Computed values

Zr surface vacancy on CrB-structured ZrSi(001) with mixed Si–Zr termination, without surface reconstruction by DFT (r2SCAN) (remark: not checked against measurements; uses lower magnetic states in which it wasn't relaxed; this ideal face wouldn't be stable in equilibrium) => ν0 along [100] from the Vineyard formula 23 THz, imaginary frequency of the transition state for diffusion along [100] (absolute value) 2.7 THz